crystal	space group	case	theory	calculated band gap E_g [eV]
TaPdTe₄	Cm	+1% biaxial strain in the (100) plane	LDA	0.00